crystal & system & theory & remark & Ru 3d5/2 BE (vs. EF, one-point calibration to experiment) [eV] & XPS chemical shift of Ru 3d5/2 from the substrate component [eV] \\
\hline
Ru(0001)-(2×2) with 0.25 ML of O in hcp sites & surface Ru atom (bonded to 9 Ru, and to O of the adsorbate; 1.1 Å below the adsorbate-free surface's top heavy atom; one of 2 alike) beside intact adsorbed Hf(OtBu)4, at a coverage of 0.57/nm² & RPBE ΔSCF on r2SCAN+rVV10 geometries & its lab check passed, but had no case like this; a bond of the surface opens & 279.66 & -0.34 \\